Formula, Space group, Case, Theory, Remark, Result
Hf2 Se3 Te1, No. 156, "As_{Se} (site 2 of 3), 1 out of 12", PBE+D3(BJ), -, density of states N(E) averaged over approximately EF ± 0.4 eV 0.226 states/eV per atom
FePtPdNi, Pmmm, -, MACE-MPA-0 (machine-learned potential), -, compression modulus 193 GPa
Ge1 O4 Ti1, No. 65, "(010) surface, 6.4-Å-thick slab", PBE, -, conduction band minimum below the vacuum level 6.02 eV
Bi2 Se1 Te2, -, two-dimensional structure, HSE06@PBE, -, ionization potential 5.65 eV
Sb4SeSTe4, Pm, "sheet, 1 layer", PBE+D3(BJ), doubtful, ionization potential 5.05 eV
alpha-anhydrous cadmium sulfate, No. 31, "(100) surface, 6.5-Å-thick slab", PBE+D3, -, conduction band minimum below the vacuum level 4.54 eV
Pb4 S3 Se1, No. 166, "(10-10) surface, 3.6-Å-thick slab", PET-OMat-S (machine-learned potential), -, surface formation energy 0.36 J m-2
Hf2Ti4SiGeO16, I222, -, RPBE, -, theoretical band gap 2.38 eV
Co1 Fe2, No. 69, "(010) surface, 9.9-Å-thick slab", PBEsol, -, density of states N(E) averaged over approximately EF ± 0.2 eV 0.846 states/eV per atom; spin polarization P close to the Fermi level -43.26 %; maximum local spin moment 2.695 μ_B
Ti2SiGe, C2/m, "neutral Ti-on-Ge antisite, under +2.4% of biaxial strain in the (001) plane (on the ordered crystal's own axes), 36-atom cell, from the pure elements", PBEsol, doubtful: it includes the strain energy of another functional's geometry, energy of formation -0.14 eV
C5 Pb1 Si4, No. 82, "V_{C}⁰ (4-fold site), 30-atom cell, chemical potentials of the pure elements", PET-OMat-S+D3(BJ) (machine-learned potential), -, energy of formation 3.73 eV
S1 Se3 Sn2, No. 10, -, SevenNet-0+D3(BJ) (machine-learned potential), -, arithmetic mean of the Voigt and Reuss shear moduli 14.73 GPa; VRH Young's modulus 38.88 GPa; Poisson's ratio νH in the Hill approximation 0.320
Cu3Au-type NbIr3, -, "(111) surface, 4.5-Å-thick slab", PW91, doubtful: it includes the strain energy of another functional's geometry, surface formation energy 2.73 J m-2
C1 Si20 Sn3, No. 156, -, MACE-MPA-0 (machine-learned potential), -, volume 21.1 Å3/atom
Al1 N4 Sc2 Y1, No. 47, -, PBE, doubtful: the gap is so narrow that the bands may be inverted, electron effective mass m* 0.27 m0
In1 N6 Sc5, No. 65, -, r2SCAN0, -, theoretical max. energy gap near EF 2.415 eV; theoretical energy separation between the highest filled and lowest empty states 2.415 eV